At the r2SCAN level, TaNiSi (Pnma, #62) shows an elastic shear modulus of 108 GPa and a Young modulus of 282 GPa. At the r2SCAN level, Ba$_{5}$La$_{3}$S$_{8}$ (R-3m, #166) shows an elastic shear modulus of 32 GPa and a Young modulus of 81 GPa.